Calculated properties

Zr2TiIn (P4/mmm), tantalum at the zirconium position (Ta_{Zr}), 1 in 16
functional: r²SCAN+SOC
density of states within about 0.4 eV of the Fermi level: 1.048 states/eV per atom

CaLa3In12 (P4/mmm), neutral lanthanum interstitial (La_{i}), 32-atom cell
functional: DFT (LDA)
remark: doubtful: a label or description may not fit the structure that was computed
density of states within about 0.4 eV of the Fermi level: 0.501 states/eV per atom

BaRhPd2Ga4 (R-3m)
functional: hybrid DFT (HSE06)
density of states within about 0.4 eV of the Fermi level: 0.350 states/eV per atom

HfTe3 (P-1)
functional: HSE12s
density of states within about 0.4 eV of the Fermi level: 0.255 states/eV per atom